With r2SCAN+rVV10, we obtain for AuIn₄S₃ (Pmmn) a ⟨V_Bader⟩(Au) of 31.4 Å³, a ⟨V_Bader⟩(In) of 20.7 Å³ and a ⟨V_Bader⟩(S) of 26.5 Å³. With HSE06, we obtain for TlZnCrCl₆ (P312) a computed direct gap Eg^dir of 3.48 eV and a computed band gap in the presence of spin-orbit coupling of 3.31 eV.